Simulation summary

According to non-spin-polarized r2SCAN+rVV10//rev-vdW-DF2 in VASP, CHNH2* → NH2* + CH* on Mo5Si3(110) (remark: the same calculation in rev-vdW-DF2 missed its lab check; these minima needn't be the lowest) has a forward barrier from the local minimum just before the transition state of 0.786 eV and a reverse barrier from the local minimum just after the transition state of 1.155 eV.

At the non-spin-polarized r2SCAN+rVV10//rev-vdW-DF2 in VASP level, the reaction HCHO* → HCO* + H* on Ni2Al3(10-11) (remark: the same calculation in rev-vdW-DF2 missed its lab check; these minima needn't be the lowest) shows a forward barrier from the local minimum just before the transition state of 0.748 eV and a reverse barrier from the local minimum just after the transition state of 0.075 eV.